orthorhombic La2TiO5 (face: (2 1 0), rich: O) was studied in r²SCAN, where its surface energy of the most stable (210) termination in the O-rich limit equals 0.66 J m⁻².